Computed values

With PET-OMat-S (machine-learned potential), we obtain for AgPd5 (C2/m, #12) (+2% biaxial strain parallel to (001)) a volume of 16.0 Å³/atom.

With SevenNet-l3i5 (machine-learned potential), we obtain for Cu2ScYO4 (P-3m1, #164) a volume of 14.4 Å³/atom.

With mBEEF, we obtain for In2PdMg5 (I4/mmm, #139) (-1% biaxial strain parallel to (001)) a volume of 19.7 Å³/atom.

Calculations on Ru5NiSi6 (C2/m) with r2SCAN yield a volume of 12.2 Å³/atom.